r2SCAN+rVV10 run on Si0.5Ge0.5(100)(2×1) with two H per dimer (one on each atom), etch step (*Ge)(*Si)(*SiH)GeH + H2O(g) → (*Ge)(*SiH)GeH(OH) + *SiH (H2O breaking the Ge-Si back bond), Ge bound before reaction to one H (1.54 Å), two Si (2.40 and 2.46 Å) and another Ge (2.44 Å), of which the 2.40 Å bond breaks, 1.22 nm² in-plane cell (remark: one random arrangement of the alloy) finished: outward dipole moment of the cell at the TS relative to the unreacted surface = 0.18 e Å, TS Hirshfeld charge (reacting Si atom) = -0.08 e, TS Hirshfeld charge (reacting Ge atom) = 0.20 e, TS Hirshfeld charge (reacting O atom) = -0.18 e, TS Hirshfeld charge (reacting H atom) = 0.05 e, Δμz per cell (surface with adsorbed products − initial surface, z pointing out of the surface) = 0.10 e Å
r2SCAN+rVV10 run on amorphous SiO2 with a surface concentration of 1.4 free –OH sites/nm², etch step (*O)3SiF + H2O(g) → (*O)2SiF(OH) + *OH (H2O breaking the Si-O back bond), at the silicon atom that originally has one 1.58 Å Si-F bond and 1.63, 1.63 and 1.65 Å Si-O bonds, losing the 1.65 Å bond, 1.45 nm² per cell (remark: one patch of a glass that a learned potential made; one site of one small amorphous model; the surface is metastable, as it has a lower form) finished: Δμz per cell (surface with adsorbed products − initial surface, z pointing out of the surface) = 0.06 e Å
r2SCAN+rVV10 run on hydrogen-terminated germanium (111) with one Ge-H bond per top-layer atom, etch step (*Ge)Ge(OH)3 + H2O(g) → *GeH + Ge(OH)4(g) (H2O breaking the last Ge-Ge back bond; once the site has reacted with 2 H2O), cell area 1.25 nm² (remark: may include the relief of strain in an etched pit) finished: post-reaction outward dipole of the simulation cell minus that of the pre-reaction surface (any gas-phase product excluded) = 0.00 e Å